Calculated properties

| Formula | Method | r_Zr–S (new bond in product 1) [Å] | Mayer bond order of the new Zr-S bond in the first product | q_Hirshfeld(Zr) in product 1 [e] | H-Cl distance (new bond, second product) [Å] | Mayer bond order of the new H-Cl bond in the second product |
|---|---|---|---|---|---|---|
| gas-phase conversion of ZrCl4 to Zr(CH3S)Cl3 via protonolysis by CH3SH with release of HCl | ωB97X-D3(BJ) | 2.37 | 1.19 | 0.56 | 1.28 | 0.99 |